Calculated properties

Formula  Symmetry  Case  Method  Remark  Result
non-crystalline Ga-Zn oxide of metal composition Ga:Zn = 1:2  -  O atom (bonded to 4 Zn; 2.93 Å from the defect) at interstitial H (charge -1; as H on metal; nearest metals Zn at 1.6 Å, Zn at 1.6 Å, Ga at 3.0 Å, Zn at 3.5 Å and Zn at 3.6 Å)  LAK on r2SCAN geometries  such values missed their lab check; a learned potential made the glass; usually not the lowest form at this charge; includes a lasting rearrangement of the glass  quadrupole coupling C_Q of ¹⁷O -1.40 MHz
H interstitial in amorphous In-W-O (In:W = 14:1)  -  156-atom sample no. 6  HSE06 + transition-state theory with r2SCAN prefactors  a learned potential made the glass; the activation energy is too high, to judge by measurements on In-Ga-Zn oxides  log10 of the defect's diffusivity in cm²/s (charge +1, at 100 °C) -20.9; log10 of the defect's diffusivity in cm²/s (charge +1, at 200 °C) -16.8; log10 of the defect's diffusivity in cm²/s (charge +1, at 300 °C) -14.1; log10 of the defect's diffusivity in cm²/s (charge +1, at 400 °C) -12.3
amorphous Si2N2O with 1.7 NH2, 3.4 OH and 3.4 NH per nm²  -  etch step (*NH)2(*O)SiF + H2O(g) → (*NH)2SiF(OH) + *OH (H2O breaking the Si-O back bond), at the Si that starts bonded to F at 1.59, O at 1.64, N at 1.69 and N at 1.71 Å, whose 1.64 Å bond breaks, 1.18 nm² cell  transition-state theory on RPBE//r2SCAN+rVV10  r2SCAN+rVV10 missed its lab check on barriers; a lower path may exist; its edge-sharing tetrahedra may be unusually reactive; one patch of a glass that a learned potential made; one site of one small amorphous model; the surface is metastable, as it has a lower form  log10 of the rate of crossing the barrier in s⁻¹ (from the gas at 1 Torr, per free site, 25 °C) -28.9; log10 of the rate of crossing the barrier in s⁻¹ (from the gas at 1 Torr, per free site, 250 °C) -15.6; log10 of the rate of crossing the barrier in s⁻¹ (from the gas at 1 Torr, per free site, 600 °C) -8.4
bare α-Al2O3(1-102)  -  surface O atom (bonded to 3 Al, and to C of the adsorbate; 0.2 Å above the adsorbate-free surface's top heavy atom) beside intact adsorbed acetic acid, coverage 0.82 per nm²  HSE06 ΔSCF on r2SCAN+rVV10 geometries  at best metastable, as a reacted form is lower  core-level O 1s binding energy (from the vacuum level of the adsorbate-free surface, calibrated to one measured line) 537.29 eV; core-level O 1s binding-energy shift (relative to the substrate's own line) 1.38 eV
single H2 molecule on free-standing 1H-MoSe2 monolayer with one V_Se in the upper Se layer  -  -  HSE06-D3(BJ) on r2SCAN+rVV10 geometries  r2SCAN+rVV10 missed its lab check on the few such cases measured; the molecule can also react with the sheet  adsorption energy (in its physisorption well on the upper side, negative if bound) -0.119 eV
RuSi  Pm-3m  in shear on (110) along [001], other stresses relaxed  PBEsol  past the first instability in r2SCAN  true shear stress (at 35% shear strain) 17.0 GPa; true shear stress (at 38.5% shear strain) 16.8 GPa
the gas-phase protolysis CrO2Cl2 + (CH3)3CNH2 → CrO2((CH3)3CNH)Cl + HCl  -  -  transition-state theory with Eckart tunneling on PBE0-D3(BJ)//ωB97X-D3(BJ)  the same calculation in ωB97M-V missed its lab check on rates  log10 of the rate constant in cm³ molecule⁻¹ s⁻¹ (100 °C, high-pressure limit) -19.6; log10 of the rate constant in cm³ molecule⁻¹ s⁻¹ (200 °C, high-pressure limit) -18.8; log10 of the rate constant in cm³ molecule⁻¹ s⁻¹ (300 °C, high-pressure limit) -18.2; log10 of the rate constant in cm³ molecule⁻¹ s⁻¹ (400 °C, high-pressure limit) -17.7
gaseous GaHCl2  -  name: dichlorohydridogallium  binary-encounter-Bethe (BEB) theory on G0W0 levels//ωB97X-D3(BJ)  not checked against measurements  electron energy at the peak of the ionization cross section 71 eV
TiSi2  Cmcm  N migration by the interstitial mechanism, in the slowest direction, along [010]  r2SCAN + harmonic transition-state theory  not checked against measurements; an unconverged hop may be higher  log10 of the diffusivity in m²/s (100 °C) -25.6; log10 of the diffusivity in m²/s (400 °C) -16.8; log10 of the diffusivity in m²/s (800 °C) -12.7; activation energy of diffusion (Arrhenius slope at 400 °C) 1.47 eV; log10 of the diffusion prefactor D0 in m²/s (400 °C) -5.8
low-density a-InGaZnO4 model with ρ = 5.24 g·cm⁻³  -  O atom (neighbours Ga at 1.84 Å (which has 4 O), Ga at 1.84 Å (4 O), Zn at 2.02 Å (4 O)), defect-free, quenched sample 7, 1 eV broadening, energy scale calibrated to ZnO's measured peak  LAK with a full core hole on r2SCAN geometries  not checked against measurements; a learned potential made the glass  peak cross-section of the O K-edge absorption (1st of 2 peaks) 1.37 Mb; peak cross-section of the O K-edge absorption (2nd of 2 peaks) 0.35 Mb
Rh(111) (clean)  -  band of the symmetric Rh-C stretch of CH bonded to two C and Rh (mixed with the skeletal bend at CH bonded to two C and Rh; 2 modes per cell) at the reacting site after the step RuCp2 → Ru(C5H5)* + C5H5*, 1.0 nm² cell  rev-vdW-DF2  the product may have lower forms  mean length of the stretching bonds 2.185 Å
(101) surface of α-cristobalite SiO2 with 4.9 Q³ silanols per nm²  -  reaction O-GaEt2* + N2H4 → O-GaEt(NHNH2)* + C2H6 (co-reactant's ligand exchange; following O-H* + GaEt3 → O-GaEt2* + C2H6; the grafted Ga is bonded to one O and one OH of the surface), 1.63 nm² cell  transition-state theory on HSE06-D3(BJ)//r2SCAN+rVV10  r2SCAN+rVV10 missed its lab check on barriers  log10 of the rate constant of crossing the barrier in s⁻¹ (from the adsorbed state, 100 °C) -2.8; log10 of the rate constant of crossing the barrier in s⁻¹ (from the adsorbed state, 200 °C) 0.5; log10 of the rate constant of crossing the barrier in s⁻¹ (from the adsorbed state, 300 °C) 2.6; log10 of the rate constant of crossing the barrier in s⁻¹ (from the adsorbed state, 400 °C) 4.1
interstitial H near the HfO2/GaN(0001) interface  -  2.4 Å into the GaN from interface 2, the N face, (000-1), of GaN against HfO2, bonded to 1 N at charge +1, bonded to 3 Ga at charge -1  TASK  one site in one model; a metastable level in HSE06; the same calculation in HSE06 missed its lab check  transition level above valence band of GaN (0/-1) 0.91 eV
ordered ZnSe0.25S0.75  P-43m  N_S, an ordered alloy  DD-RSH-CAM  not converged with the cell's size; this method missed its lab check on levels  zero phonon line (electron capture at charge 0) 3.10 eV; relaxation energy (electron capture at charge 0) 0.65 eV; mean phonon energy (electron capture at charge 0) 29 meV; lower bound on the Huang Rhys factor (electron capture at charge 0) 22.5; classical barrier to nonradiative capture (electron capture at charge 0) 2.30 eV; emission peak if radiative (electron capture at charge 0) 2.45 eV
HCOOH* dissociation to HCOO* and H* on the Ir(211) surface at a Cp precoverage of 1.6 nm⁻²  -  1.82 nm² cell  RPBE//rev-vdW-DF2  -  activation barrier from the adsorbed reactant 0.09 eV; reverse activation barrier from the separately adsorbed products 1.29 eV
Nb4N3  I4/mmm  migration of the iron interstitial  RPBE on r2SCAN geometries  not checked against measurements  migration barrier (in all three dimensions) 2.78 eV; solution energy at the highest saddle (against bulk Fe) 5.90 eV
amorphous 10:1:1 indium-gallium-zinc oxide  -  O atom (neighbours In at 2.07 Å (which has 5 O), In at 2.19 Å (5 O), In at 2.29 Å (5 O), In at 2.43 Å (6 O); 3.05 Å from the defect) at an O vacancy with one H 3.1 Å away (charge -1; as H on metal; the missing O was bonded to 4 In; the metals nearest to the vacant site are In at 1.7 Å, In at 1.9 Å, In at 2.2 Å, In at 3.1 Å and In at 3.7 Å)  HSE06 ΔSCF on r2SCAN geometries  not checked against measurements; a learned potential made the glass; it may ionize in a larger cell; metals trap two of the electrons, and in HSE06 such forms are almost never as stable as charge +1; without the cell's charged background, about 0.2 eV higher per unit of positive charge  core-level O 1s binding-energy shift (relative to its element's mean in the defect-free film) 0.13 eV
cubic InP  F-43m  C_P-Cd_In, charge -1, spin 1/2, about C3v symmetry, nucleus: P with 3 In at 2.53 to 2.55 Å and 1 Cd at 2.56 Å, 4.3 Å from the atom with the most spin, mean of 3 alike  r2SCAN on HSE06 geometries  the isotropic part lacks core polarization  isotropic ³¹P hyperfine coupling a 13.5 MHz; axial ³¹P hyperfine coupling b (A∥ = a + 2b) 9.28 MHz
organosilicate glass (SiCOH) with one methyl group to each Si (modelled as Si22C22O33H66)  -  reaction Si-O + CH3OH → Si-OCH3 + H-O of one molecule with one Si-O bond, at one 1.63 Å bond picked as typical, with the attacked Si bonded to 3 O and 1 C, and the leaving O to 2 Si at an angle of 130° to the bond  r2SCAN+rVV10  not checked against measurements; the glass is a bond-switching model  energy of the molecule beside the bond before it reacts (relative to the free gas and the empty glass) -0.49 eV
the gas-phase abstraction Nb(N(CH3)2)5 + H → Nb(CH3NCH2)(N(CH3)2)4 + H2  -  -  PW6B95-D3(BJ)//ωB97X-D3(BJ)  the same calculation in ωB97M-V missed its lab check on activation energies  activation enthalpy at 298 K (from separated reactants, doublet path) -1.2 kJ/mol
surface step CH3C* → CH3* + C* over Al/Cu-terminated θ-CuAl2(101)  -  -  r2SCAN+rVV10//rev-vdW-DF2  not checked against measurements; the surface itself rearranges  reaction energy (each species adsorbed separately) -0.02 eV
amorphous 2:3:1 indium-gallium-zinc oxide  -  In atom (bonded to 6 O; 3.74 Å from the defect) at an O vacancy (charge +2; the missing O was bonded to 2 In and 2 Ga; nearest metals Ga at 2.4 Å, In at 2.5 Å, Ga at 2.6 Å, In at 2.9 Å and In at 3.6 Å)  HSE06 on r2SCAN geometries  such values missed their lab check, which had only other elements; a learned potential made the glass; the sign means little, as η is near 1  quadrupole coupling C_Q of ¹¹⁵In 308 MHz
amorphous In-Ga-Zn oxide (In:Ga:Zn = 3:1:1)  -  H atom (neighbours In at 1.73 Å (which has 5 O); nearest O at 2.46 and 2.49 Å) at interstitial H (charge -1; as H on metal; nearest metals In at 1.7 Å, Ga at 2.4 Å, Ga at 2.9 Å, In at 2.9 Å and In at 3.2 Å)  LAK on r2SCAN geometries  such values missed their lab check, which had only other elements; a learned potential made the glass; usually not the lowest form at this charge  quadrupole coupling C_Q of ²H 0.066 MHz; field-gradient asymmetry η 0.06
gas-phase ion-pair formation e⁻ + Mo(CO)5(SMe2) → Mo(CO)5⁻ + Me2S⁺ + e⁻  -  -  PBE0-D3(BJ)//ωB97X-D3(BJ)  not checked against measurements  thermochemical threshold energy at 0 K 7.85 eV
bixbyite In2O3  Ia-3  N_O, charge +2, spin 1/2, about C1 symmetry, nucleus: In with 5 O at 2.09 to 2.19 Å, 3.45 Å from the atom with the most spin  HSE06  the isotropic part lacks core polarization  isotropic ¹¹⁵In hyperfine coupling a -16.1 MHz; axial ¹¹⁵In hyperfine coupling b (A∥ = a + 2b) 0.96 MHz
Nb2N  P-31m  K migration by the vacancy mechanism, on Nb's site, paired with a vacancy of Nb, rich limits set by the pure elements or spontaneous vacancies, ignoring other compounds  PBEsol on r2SCAN geometries  the same calculation in r2SCAN missed its lab check; diffusion in real samples may be far faster  activation energy of diffusion with equilibrium vacancies (Nb-rich) 6.18 eV; activation energy of diffusion with equilibrium vacancies (N-rich) 4.57 eV
gaseous InMe2(OPh)  -  name: dimethyl(phenoxo)indium  G0W0@ωB97X-D3(BJ)//ωB97X-D3(BJ)  not checked against measurements  binding energy of occupied level 14 (counted from the highest, with levels of like energy grouped) 18.7 eV; binding energy of occupied level 15 (counted from the highest, with levels of like energy grouped) 19.3 eV; binding energy of occupied level 16 (counted from the highest, with levels of like energy grouped) 21.9 eV; binding energy of occupied level 17 (counted from the highest, with levels of like energy grouped) 22.0 eV; binding energy of occupied level 18 (counted from the highest, with levels of like energy grouped) 22.5 eV; binding energy of occupied level 19 (counted from the highest, with levels of like energy grouped) 23.1 eV
C on O's site with added F near the interface of amorphous SiO2 on amorphous InGaZnO4  -  1.7 Å into the amorphous InGaZnO4 from interface 1  r²SCAN  one site in one model; includes a wider rearrangement of the stack; not checked against measurements  binding energy (positive if bound) relative to a free F atom (charge +2 before and after) 2.42 eV; binding energy (positive if bound) relative to a free F atom (charge +1 before and after) 3.34 eV
non-crystalline In-Zn oxide of metal composition In:Zn = 1:1  -  O atom (bonded to 2 In and 2 Zn; 3.16 Å from the defect) at interstitial H (charge -1; as a hydroxyl; nearest metals In at 2.2 Å, Zn at 2.3 Å, Zn at 2.3 Å, Zn at 2.5 Å and Zn at 2.8 Å)  LAK on r2SCAN geometries  such values missed their lab check; a learned potential made the glass; it may ionize in a larger cell; metals trap two of the electrons, and in HSE06 such forms are almost never as stable as charge +1  quadrupole coupling C_Q of ¹⁷O -2.14 MHz
Ag  Fm-3m  copper diffusion via vacancies, on Ag's site, paired with a vacancy of Ag  optB86b-vdW on r2SCAN geometries  not checked against measurements  migration barrier (in all three dimensions) 0.64 eV; top of the highest hop in which the guest moves (above the lowest guest-vacancy pair) 0.64 eV; solute-vacancy binding energy (positive if they attract) 0.01 eV
the aqueous half-reaction [VO2F3]²⁻ + H⁺ + e⁻ ⇌ [VOF3(OH)]²⁻  -  -  ωB97M-V/SMD//B3LYP-D4 with 12 explicit outer waters  the method's mean absolute error on like measurements is 0.19 V  standard reduction potential vs SHE 1.01 V
β-Si3N4  P63/m  Mg_Si-H_i, in its lowest form at each charge  HSE06  the pair may not be bound; not checked against measurements  relaxation volume (charge -3, Fermi level at the valence band top) 14.4 Å³; relaxation volume (charge -3, Fermi level at the conduction band bottom) 7.8 Å³; slope of the formation energy with tensile biaxial strain in the (001) plane (charge -3, Fermi level at the valence band top) -368 meV/%; slope of the formation energy with tensile strain under uniaxial stress along [100] (charge -3, Fermi level at the valence band top, minimum over orientations) -155 meV/%; slope of the formation energy with tensile strain under uniaxial stress along [100] (charge -3, Fermi level at the valence band top, maximum over orientations) -41 meV/%